DFT results

Formula & Space group & Case & Functional & Remark & Result \\
\hline
Nb$_3$TiSi$_2$Sn$_2$ & P$\bar{6}$m2, hexagonal & - & r²SCAN & - & average DOS within approximately ±0.4 eV of the Fermi level 0.504 states/eV per atom; energy per atom referenced to the P3m1 atomic arrangement -0.034 meV atom⁻¹ \\
UCo2Ge2 & I4/mmm & +0.8% biaxial strain in the (001) plane & WC & doubtful: the cells may be in different spin or electronic states, so their differences needn't come from the stated change & net spin moment 0.00 μ_B/atom \\
TiSiC$_2$ & P6$_3$mc, hexagonal & +1.2% shear deformation between [0001] and [11$\bar{2}$0] & GGA-PBEsol & doubtful & static k value 24.4 \\
Mg$_4$AuCu$_2$Al & C2/m, monoclinic & +0.75% shear deformation between [100] and [010] & HSE & - & average DOS within approximately ±0.2 eV of the Fermi level 0.214 states/eV per atom \\
Na$_2$MnF$_6$ & P$\bar{3}$1m, trigonal & ferromagnetic (10$\bar{1}$0) planes stacked antiferromagnetically & r²SCAN & - & net spin moment 0.00 μ_B/atom \\
MnFeCo$_2$Ni$_4$ & Pmm2, orthorhombic & - & DFT-LDA & - & average DOS within approximately ±0.2 eV of the Fermi level 1.098 states/eV per atom; spin polarization near the Fermi level -10.53 %; maximum spin magnetic moment on a single atom 3.044 μ_B \\
AuSb3O6 & P2/m & at 15 GPa & WC & - & average electron effective mass 1.68 m_0 \\
CuAl$_3$P$_2$Se$_2$ & P$\bar{4}$m2, tetragonal & - & MACE-MPA-0 (machine-learned potential) & without LO-TO splitting & highest phonon wavenumber at q = 0 (without LO–TO splitting) 424 cm-1 \\
Al$_5$N$_3$PAs & R3m, rhombohedral & P = 5 GPa & r²SCAN & - & lattice parameter along the a axis 3.330 Å; c lattice constant 42.69 Å; crystal density 3.436 g/cm3; mean nearest-neighbour (NN) spacing 2.005 Å; shortest center-to-vertex distance in the P coordination polyhedron 2.209 Å; maximum first-shell bond length around phosphorus 2.267 Å \\
TiPt2 & I41/amd & - & OFR2 & - & average DOS within approximately ±0.4 eV of the Fermi level 0.918 states/eV per atom \\
Sb$_4$SeS & P$\bar{3}$m1, trigonal & - & HSE & doubtful: it includes the strain energy of another functional's geometry & E$_f$ -0.04 eV per atom \\
HfZr$_5$N$_5$ & C2/m, monoclinic & - & r²SCAN & - & average DOS within approximately ±0.4 eV of the Fermi level 0.363 states/eV per atom \\
magnesium boron nitride & P4/mmm, tetragonal & - & GLLB-SC & doubtful & hole conductivity effective mass (directional harmonic mean) 1.192 m_0 \\
InSbSSe$_2$ & P3m1, trigonal & +1% [11$\bar{2}$0] uniaxial strain & HSE06+D3(BJ) & - & calculated energy gap 0.83 eV \\
Hf$_2$SiGeO$_8$ & Cmmm, orthorhombic & - & GGA-PBEsol & - & E$_f$ -2.86 eV per atom \\
Cr$_5$Ir & P4/mmm, tetragonal & (001) in-plane biaxial strain of -1.5% & GGA-PBEsol & doubtful & net spin moment 0.06 μ_B/atom \\